Crystal & Symmetry & Functional & Result \\
\hline
ZnGa14Al & P4/mmm & DFT (r2SCAN) & formation energy 0.13 eV per atom \\
NdYNBr3 & C2/m & r²SCAN+rVV10 & electron mass within layers 1.5 m_e; electron density of states mass 1.5 m_e; effective density of conduction states at 300 K 4.6e+19 per cm³; distance to the next conduction band 1.34 eV; hole mass 2.5 m_e; hole mass within layers 1.7 m_e \\
CaH$_2$Cl$_6$ & C2/c & r²SCAN+rVV10 & calculated band gap 3.41 eV \\
Hf4IrCu & P4/mmm & DFT (r2SCAN) & volume 18.7 Å³ per atom \\
Mg$_5$Pd$_4$Al & P4/mmm & DFT (r2SCAN) & states at the Fermi level 0.31 per eV per atom \\
CrTeI & Pmmn & r²SCAN+rVV10 & shear modulus 17.8 GPa; Young's modulus 43.2 GPa; Poisson ratio 0.21; density 5.64 g/cm³; hydrostatic bulk modulus 18.8 GPa; universal anisotropy index 2.1 \\
ScFeGa$_5$ & P4/mmm & DFT (r2SCAN) & mean spins with what they induce (Fe) 1.61 μB \\
Rb$_2$NaVBr$_6$ & Fm$\bar{3}$m & r²SCAN+U+rVV10 & site moments (V) 1.84 μB \\
lutetium oxycarbonate & Cmcm & r²SCAN shifted to the HSE06 gap & refractive index at 589 nm (along a) 1.82; refractive index at 589 nm (along b) 1.92; refractive index at 589 nm (along c) 1.91 \\
Sr$_3$Sc$_2$O$_6$ & I4/mmm & DFT (r2SCAN) & distance to the next valence band 0.11 eV \\
AgRhS$_2$ & P2$_1$/m & DFT (r2SCAN) & elastic constant (C44) 8.5 GPa; elastic constant (C55) 8.7 GPa; elastic constant (C66) 42.2 GPa; elastic constant (C15) 0.5 GPa; elastic constant (C25) -0.8 GPa; elastic constant (C35) -0.1 GPa \\
RbNaAgBi & P21/m & hybrid DFT (HSE06) & calculated band gap 1.09 eV \\
K$_4$SrSi$_3$O$_9$ & Ama2 & hybrid DFT (HSE06) & calculated least direct gap 6.00 eV; calculated band gap with spin-orbit coupling 5.97 eV \\
CaTi$_2$O$_4$ & I4$_1$/a & hybrid DFT (HSE06) & sizes of the largest moments within atomic spheres (Ti) 0.68 μB \\
Rh$_8$InSb$_2$ & Immm & DFT (r2SCAN) & interband ε2 (0.5 eV) 97; interband ε2 (0.75 eV) 84; interband ε2 (1 eV) 66; interband ε2 (1.25 eV) 55; interband ε2 (1.5 eV) 44; interband ε2 (2 eV) 26 \\
Fr$_4$I$_3$Cl & Cmmm & r²SCAN+rVV10 & nearest neighbours (Fr–Cl) 3.64 Å; nearest neighbours (Fr–I) 3.82 Å \\
Cu$_2$IrIn & P4/mmm & DFT (r2SCAN) & permittivity at 633 nm (ε1) -3.9; permittivity at 633 nm (ε2) 16 \\
Li$_3$ReH$_8$ & I$\bar{4}$2m & DFT (r2SCAN) & r2SCAN gap without the coupling 3.15 eV \\
RbVF4 & C2/c & hybrid DFT (HSE06) & calculated least direct gap 3.52 eV \\
Hf$_5$ZnIn$_3$ & P6$_3$/mcm & DFT (r2SCAN) & magnetic moment 0.00 μB per atom \\
Zr5GaGe3 & P63/mcm & DFT (r2SCAN) & elastic constant (C11) 248 GPa; elastic constant (C12) 84.8 GPa; elastic constant (C13) 65.9 GPa; elastic constant (C33) 227 GPa; elastic constant (C44) 77.3 GPa \\
FePaV$_2$O$_6$ & P1 & r²SCAN+U shifted to the HSE06 gap & refractive index at 589 nm (at 38° from a) 2.22; refractive index at 589 nm (at 4° from b) 2.53; refractive index at 589 nm (at 54° from c) 2.67 \\
YbZrSi$_2$O$_7$ & C2 & DFT (r2SCAN) & field gradient Vzz (Zr) -5.89 ×10²¹ V/m²; field gradient's asymmetry (Zr) 0.83; quadrupole coupling size (Zr) 25.1 MHz; highest NQR line (Zr) 6.83 MHz; field gradient Vzz (Si) 1.89 ×10²¹ V/m²; field gradient's asymmetry (Si) 0.76 \\
SrMo$_2$Si$_2$C & P4/mmm & DFT (r2SCAN) & interband ε2 (3 eV) 12; interband ε2 (5 eV) 8.0 \\
K2CeNpN4 & P2/m & DFT (r2SCAN) & electrons per atom (filled shells, Np 6d) 1.9; band centre from the valence band top (filled shells, Np 6d) -2.70 eV; electrons per atom (filled shells, Np 5f) 3.8; band centre from the valence band top (filled shells, Np 5f) -1.20 eV; electrons per atom (filled shells, N 2p) 3.8; band centre from the valence band top (filled shells, N 2p) -1.96 eV \\
BaPd$_3$Rh$_4$O$_{12}$ & Im$\bar{3}$ & DFT (r2SCAN) & magnetic moment 0.11 μB per atom \\
AgHg$_2$AlS$_4$ & I$\bar{4}$2m & DFT (r2SCAN) & formation energy -0.55 eV per atom \\
Lu$_2$Ni$_2$Al & Immm & DFT (r2SCAN) & unscreened plasma energy of free electrons 4.35 eV; least unscreened plasma energy over polarisations 2.84 eV; lowest plasmon 15.01 eV; plasmonic quality −ε1/ε2 at 633 nm 0.19; sunlight absorbed by an opaque piece 38 %; daylight through a 10 nm film 27 % \\
Ti$_2$Mn$_2$Rh$_2$GeSi & P$\bar{4}$m2 & DFT (r2SCAN) & mean Bader charge (Ti) 1.38 e; mean Bader charge (Mn) -0.11 e; mean Bader charge (Rh) -1.19 e; mean Bader charge (Ge) -0.19 e; mean Bader charge (Si) 0.02 e \\
RbHgBrF$_2$ & P2$_1$/m & r²SCAN+rVV10 & volume 24.1 Å³ per atom \\
Zr$_3$NiRu$_2$ & P4/mmm & DFT (r2SCAN) & nearest neighbours (Zr–Ni) 2.79 Å; nearest neighbours (Zr–Ru) 2.82 Å \\
MnCu$_4$Au & Cmmm & DFT (r2SCAN) & largest spin moment within a sphere 4.07 μB \\